Computed values

formation of [Sn(C3H4N2)(OH)(H2O)]⁺ from [Sn(H2O)5]²⁺ and C3H3N2⁻ with release of 3 H2O in aqueous solution, ligand, in any protonation state: imidazole / r²SCAN-D4/SMD//B3LYP-D4 with 12 explicit outer waters (remark: the same calculation in ωB97M-V/SMD missed its lab check; the method's mean absolute error on like measurements is 1.9 log units) / log10 of the binding constant at 25 °C 15.7